DFT results

compound & space group & system & theory & remark & ionization potential [eV] & experiment \\
\hline
MgZnO2 & P4/mmm & (110) surface, 10.5 Å film & HSE06@PBE & - & 5.80 & - \\
AlCl3 & C2/m & 2D sheet, 2L & PBE+D3(BJ) & - & 7.82 & - \\
AlSb(110) & F-43m & 17.6 Å thin film & HSE06 & - & 5.26 & ionisation energy 5.22 eV (single crystal, (110) face, 2e+17 carriers per cm³, 300 K, p-type, photoemission threshold) \\
chalcopyrite AgGaS2 & I-42d & (110) surface, 6.1 Å film & r²SCAN+D4 & - & 6.17 & - \\
In2SeS & R3m & sheet, 3 layers & PBE0@PBE & doubtful & 6.66 & - \\
InAl4Sb5 & R3m & (11-20) surface, 8.8 Å film & PBEsol & - & 4.84 & - \\
Se2Zr & - & 2D sheet & HSE06 & - & 6.02 & - \\
GeMgN2(11-20) & P3m1 & 8.0 Å thin film & PBEsol+D3 & - & 4.75 & - \\
hexagonal CdS(11-20) & - & 8.3 Å thin film & LDA & - & 6.32 & CdS (P63mc): ionisation energy 7.21 eV \\
Cd5S4Se & Imm2 & (100) surface, 6.2 Å film & PBE & - & 5.83 & - \\
ordered In0.2Ga0.8P0.6As0.4(010) & Cm & 7.9 Å thin film & LDA & - & 5.34 & - \\
AlInO3(11-20) & R3c & 7.8 Å thin film & HSE06 & - & 7.52 & - \\